DFT results

| Formula | Space group | Case | Functional | Remark | Result |
|---|---|---|---|---|---|
| the gas-phase dissociation CH2F⁻ → CH2⁻ + F | - | - | ωB97M-V//ωB97X-D3(BJ) | not checked against measurements | ΔE<sub>diss</sub>(0 K) 4.73 eV |
| the gas-phase dissociation SnCl2(thf) → SnCl2 + THF | - | thf: tetrahydrofuran | B2GP-PLYP-D3(BJ)//ωB97X-D3(BJ) | not checked against measurements | bond dissociation energy at 0 K 0.93 eV |
| gaseous Mo(CO)(CNMe) | - | name: carbonyl(methyl isocyanide)molybdenum | binary-encounter-Bethe (BEB) theory on Hartree-Fock orbitals with an ωB97M-V threshold | not checked against measurements; Hartree-Fock's electronic state may differ from DFT's; a ground state's spin is unsure | ⟨σ<sub>ion</sub> v⟩ for Maxwellian electrons at kT_e = 2 eV 1.5e-15 m³/s; ⟨σ<sub>ion</sub> v⟩ for Maxwellian electrons at kT_e = 3 eV 7.1e-15 m³/s; ⟨σ<sub>ion</sub> v⟩ for Maxwellian electrons at kT_e = 5 eV 3.1e-14 m³/s; ⟨σ<sub>ion</sub> v⟩ for Maxwellian electrons at kT_e = 10 eV 1.3e-13 m³/s |
| the gas-phase reaction CH3CH2OH + Si(O)(OSiH3)3 → CH2CH2OH + Si(OH)(OSiH3)3 | - | second reactant: a molecular model of a non-bridging oxygen, which is an Si-O radical; surface modeled: silica | r2SCAN-D4//ωB97X-D3(BJ) | not checked against measurements | enthalpy of reaction at 298 K -86.5 kJ/mol |
| metathesis reaction Al(CH<sub>3</sub>)<sub>3</sub> + AlI<sub>3</sub> → Al(CH<sub>3</sub>)<sub>2</sub>I + Al(CH<sub>3</sub>)I<sub>2</sub> in the gas phase | - | - | collision theory for hard spheres 5 Å across | not checked against measurements; no saddle was found, and the real rate may be far lower | upper-bound log₁₀[k<sub>∞</sub>(100 °C)/(cm³ molec⁻¹ s⁻¹)] -9.5; upper-bound log₁₀[k<sub>∞</sub>(200 °C)/(cm³ molec⁻¹ s⁻¹)] -9.5; upper-bound log₁₀[k<sub>∞</sub>(300 °C)/(cm³ molec⁻¹ s⁻¹)] -9.5; upper-bound log₁₀[k<sub>∞</sub>(400 °C)/(cm³ molec⁻¹ s⁻¹)] -9.4 |
| gaseous BF3(OH2) | - | name: aquatrifluoroboron | B2GP-PLYP-D3(BJ)//ωB97X-D3(BJ) | not checked against measurements; an electronic state is unsure | vertical IP 14.43 eV |
| rearranged hydroxylated hexagonal La<sub>2</sub>O<sub>3</sub>(0001) surface with OH groups, after substitution of Br for 2.5 OH per nm² | - | reaction OH(surface) + HBr(g) → Br(surface) + H2O(g), in-plane supercell area: 1.20 nm2 | RPBE//r2SCAN+rVV10 | not checked against measurements; a rebuilt layer, which a real surface needn't reach | mean differential reaction energy over the range from zero to this coverage -0.95 eV; average reaction energy from 0.8 per nm² to this coverage -0.85 eV |
| F-terminated α-quartz SiO<sub>2</sub>(0001) (9.7 F/nm²) | - | etch step (*O)SiF3 + HF(g) + HF(g) → *OH + HF(g) + SiF4(g) (HF breaking the last Si-O back bond, with a second HF as the proton's relay; once the site has reacted with 1 HF), lateral cell size: 1.44 nm² | rev-vdW-DF2//r2SCAN+rVV10 | r2SCAN+rVV10 missed its lab check on barriers; a higher saddle may lie on the way; the saddle covers only a later part of the step | TS energy relative to isolated reactants 0.84 eV |
| cubic AlN (100) slab model (rock salt, Fm-3m, 9 cation layers, no substrate) | - | bare surfaces | one-shot HSE06 on r2SCAN+rVV10 orbitals and geometries | this method missed its lab check; the k-mesh can miss a band edge | mean bulk-based ionization potential (IP) of the top and bottom surfaces 5.41 eV |
| anatase TiO<sub>2</sub> (112) (bulk I41/amd, free-standing slab, 6 cation layers) | - | NH groups replacing surface oxygen one for one, 1 per 29 Å² on each face | one-shot HSE06 on r2SCAN+rVV10 orbitals and geometries | not checked against measurements; these methods wrongly put other TiO2 phases below rutile | energy relative to the bulk rutile (P42/mnm) phase and free NH3 and H2O at 0 K 342.8 meV per cation; E<sub>bulk</sub>(parent crystal) − E<sub>bulk</sub>(rutile, P42/mnm) -90.5 meV per cation |
| Al-O bond-breaking reaction in wet etching of Al silicate by aqueous H<sub>3</sub>PO<sub>4</sub> (cluster model Al(OH)<sub>2</sub>(H<sub>2</sub>O)-OSi(OH)<sub>3</sub>) | - | pathway with the entering group first bound to the metal, at 1 M etchant with 3 more explicit waters | PBE0-D3(BJ)/SMD//B3LYP-D4 | this method missed its lab check; includes the metal's uptake of water; the metal may hold too few waters; forms with a further bridge, which can be much lower, were left out | third-intermediate free energy relative to infinitely separated reactants (non-water ligand added to the metal, bond still intact, T = 25 °C) -20.8 kJ/mol; fourth transition-state free energy with respect to infinitely separated reactants (aluminum–oxygen bond cleavage, 25 °C) -13.5 kJ/mol; Gibbs energy ΔG of the post-reactive complex relative to the reactants at infinite separation (25 °C) -36.9 kJ/mol |
| Ir(111) surface with a 1/4 ML (2×2) oxygen overlayer in fcc hollow sites | - | surface O atom (bonded to Ir, and to C of the adsorbate; 0.8 Å above the adsorbate-free surface's top heavy atom) beside intact adsorbed CF3COOH, 0.98 nm⁻² coverage | r2SCAN on r2SCAN+rVV10 geometries | at best metastable, as a reacted form is lower; a bond of the surface opens | initial-state Bader charge of O (no core hole) -1.08 e; Bader charge of O with the core hole (hole charge included) -0.69 e |
| gas-phase electron-impact dissociative ionization InOI + e⁻ → InO⁺ (weakly bound complex) + I + 2e⁻ | - | - | PBE0-D3(BJ)//ωB97X-D3(BJ) | not checked against measurements | reaction threshold energy from thermochemistry at 0 K 11.04 eV |
| Ge-Si bond rupture by the OH⁻ anion in aqueous media for the native-oxide-capped SiGe cluster model Ge(OSiH<sub>3</sub>)(SiH<sub>3</sub>)<sub>2</sub>-SiH<sub>3</sub> | - | microsolvated by 3 extra waters, 1 mol/L etchant, associative route | B3LYP-D4/C-PCM | this method missed its lab check; rough, as its top isn't a saddle; ωB97M-V's barriers for Ge and SiGe are far above those from measured etch rates | Gibbs energy change at 25 °C on going from the structure at the foot of the ωB97M-V barrier to the one at its top 115.8 kJ/mol |
| rutile-type TiO<sub>2</sub> with 1 Be and 2 Ta substituted on the Ti sublattice per 8-formula-unit cell | - | most stable of the configurations tested, unstressed, monoclinic Cm, axes as in ideal rutile with a ≤ b | PBEsol on r2SCAN+rVV10 geometries | not checked against measurements; the rutile cell is partly reconstructed | mean Z*<sub>aa</sub>(Ta) 7.47 e; mean tantalum dynamical effective charge along the b axis 8.04 e; average Born effective charge of Ta along the c axis 7.07 e; mean Z*<sub>aa</sub>(Ti) 5.26 e; mean titanium dynamical effective charge along the b axis 5.64 e; average Born effective charge of Ti along the c axis 6.79 e |
| isolated neutral In–Sb diatomic system | - | head-on impact, CM-frame energies, lowest electronic state obtained | scalar-relativistic MP2 | not checked against measurements; less sure, as one determinant describes the pair poorly | turning-point distance for a collision energy of 300 eV 0.992 Å |
| ML GeS (structure type: SnS) | - | biaxially strained by +1%, initialized in a polar state and then relaxed | r2SCAN+rVV10 | not checked against measurements | minimum bond length d(Ge–S) for Ge in 5-fold coordination 2.40 Å; longest Ge–S bond distance at the 5-coordinate Ge site 3.54 Å |
| RuAl | Pm-3m | F bound to the Ru vacancy, fluorine with 2 Al and 2 Ru in its coordination shell | r2SCAN | - | smallest ħω of the three localized F modes in a rigid host lattice 22 meV; ħω_2 of F in the frozen host (ω<sub>1</sub> ≤ ω<sub>2</sub> ≤ ω<sub>3</sub>) 25 meV; highest vibrational mode energy ħω of F (host atoms fixed) 33 meV |
| C | Fd-3m | 1/2[1-10](111) slip, shuffle-set slip, in-plane biaxial strain of −2% (negative = compressive) | HSE06 on r2SCAN geometries | not checked against measurements | unstable stacking-fault energy, relaxed only along the normal 10374 mJ/m² |
| gaseous AuCl2⁻ | - | singlet, anion of: gold dichloride | ωB97X-D3(BJ) | - | Hirshfeld charge on Au -0.01 e; Hirshfeld charge on each Cl atom -0.50 e |
| Zr-substituted AlN in the zinc blende structure, 6.25% of cation sites, charge-balanced by empty cation sites (2.08% of cation sites) | - | zero pressure, one Al<sub>44</sub>Zr<sub>3</sub>N<sub>48</sub> SQS | HSE06 on r2SCAN+rVV10 geometries | not checked against measurements | ΔE<sub>VBM</sub> with respect to the wurtzite phase (aligned at anion sites) -0.14 eV; LUMO level relative to the wurtzite phase's LUMO, aligned at the anions -0.94 eV |
| O-on-Se substitutional defect in unsupported monolayer 2H-WSe<sub>2</sub> subjected to 2% equibiaxial compression | - | - | HSE06 | such sites, shapes and spins missed their lab check | net spin magnetic moment (q = 0) 0.0 Bohr magnetons; distance from O to the nearest W atom, charge state q = 0 2.04 Å; Q<sub>B</sub>(O) at q = 0 -1.16 e |
| Rh | Fm-3m | In on Rh's site next to a vacancy of Rh, in the lowest form on its migration path | r2SCAN | the same calculation in PBEsol missed its lab check | relaxation volume ΔV<sub>rel</sub> 0.5 Å³ |
| Si-I | - | nearest-neighbor Pt<sub>Si</sub>–O<sub>i</sub> pair, charge -1, spin 1/2, about Cs symmetry, nucleus: Si with 4 Si at 2.33 to 2.37 Å, 3.99 Å from the atom with the most spin, mean of 2 alike | PBEsol on HSE06 geometries | not a gapped ground state in this method; sensitive to the k-mesh | integrated spin magnetization in the atom's Voronoi volume 0.016 electrons |
| single Ru adatom at a square-microfaceted A step of Ru(0001) whose edge has Ti in every third site | - | - | PBEsol | the same calculation in r2SCAN+rVV10 missed its lab check on metal adatoms; the adatom is metastable, as it's lower once it enters or rearranges the surface; the added element's arrangement is assumed | adatom adsorption energy at the lower step edge, referenced to the isolated atom (negative if bound) -7.458 eV |
| initially bare Ge(100), with buckled dimers (p(2×2)), after adsorbing 12.5 H per nm² | - | reaction 1/2 H2(g) → H(surface), 1.28 nm² cell | r2SCAN+rVV10 | this method missed its lab check on metals; a rebuilt layer, which a real surface needn't reach | mean differential reaction energy over the range from zero to this coverage -0.29 eV; average reaction energy from 9.4 per nm² to this coverage 0.15 eV |
| a-InGaZnO<sub>4</sub> obtained at a quenching rate of 270 K ps⁻¹ | - | Ga atom (bonded to 4 O; 3.98 Å from the defect) at an O vacancy (charge +2; the missing O was bonded to 1 In, 1 Ga and 2 Zn; nearest metals In at 2.2 Å, Ga at 2.4 Å, Zn at 2.4 Å, Zn at 2.5 Å and In at 3.6 Å) | LAK on r2SCAN geometries | such values missed their lab check; a learned potential made the glass | ⁷¹Ga quadrupole coupling constant (C_Q) 4.8 MHz |
| bixbyite In<sub>2</sub>O<sub>3</sub> | - | Mg<sub>i</sub>, 1E20 defects/cc, defect charge +2, free-carrier scattering off | r2SCAN + T-matrix and Boltzmann transport | this method missed its lab check on dopants that give free carriers; the defect's scattering is probably a little low | phonon thermal conductivity at 200 K 18.5 W/(m K); phonon thermal conductivity at 400 K 8.65 W/(m K); phonon thermal conductivity at 600 K 5.91 W/(m K) |
| AuAl<sub>2</sub> | Fm-3m | carbon interstitial migration | RPBE + harmonic transition-state theory on rescaled r2SCAN geometries and vibrations | not checked against measurements | log10 diffusivity (m²/s, T = 100 °C) -16.0; log10 diffusivity (m²/s, T = 400 °C) -11.3; log10 diffusivity (m²/s, T = 800 °C) -9.2; Arrhenius activation energy E<sub>a</sub> of diffusion at 400 °C 0.77 eV; log10 of the diffusion pre-exponential factor D<sub>0</sub> (m²/s) at 400 °C -5.6 |
| adsorbed Si<sub>2</sub>H<sub>6</sub> on bare W(110) | - | molecular adsorbate, areal density 0.88 nm⁻² | RPBE | partly dissociated, with a bond stretched by over 18%; at best metastable, as a reacted form is lower in r2SCAN+rVV10 | shortest adsorbate–surface Si–W distance 2.50 Å |
| EtOH adsorbed on Si0.5Ge0.5(100), with OH on each dimer's Si and H on its Ge, on alternate sides of the row | - | molecular adsorbate, areal density 0.82 nm⁻² | r2SCAN+rVV10 | one random arrangement of the alloy | d<sub>min</sub>(H···O) for O-H···O hydrogen bonds donated by the surface 1.73 Å; largest change in d(O–H) from the free to the adsorbed molecule 0.010 Å |
| Sn⁻ formation from gaseous Sn(SH) by electron attachment with loss of neutral SH | - | - | B2GP-PLYP-D3(BJ)//ωB97X-D3(BJ) | not checked against measurements | reaction threshold energy from thermochemistry at 0 K 1.87 eV |